{"compound": "Ta3B4", "space_group": "Immm", "method": "r²SCAN", "rms Fermi velocity [10⁵ m/s]": 7.63, "Drude plasma frequency for E ∥ a [eV]": 6.59, "ωp,b [eV]": 5.79, "unscreened plasma frequency along c [eV]": 5.51}
{"compound": "Ca2Ru3O8", "space_group": "#12", "method": "r²SCAN", "atomic volume [A^3/atom]": 13}